First-principles data

r2SCAN with HSE06 band edges gives a Mg(Hg) center in Hg2P2O7·2H2O in P-1 (site multiplicity 2, Wyckoff letter i, coordinates 0.19, 0.23, 0.02) an unpaired-electron count n_unp at a net charge of +1 of 1 and an unpaired-electron count n_unp at a net charge of 0 of 0.00.
r2SCAN+rVV10 with HSE06 band edges gives a Si(Ti) center in 1T-titanium disulfide (under the most favorable growth conditions for the defect) a formation energy with the Fermi level at midgap of 0.81 eV.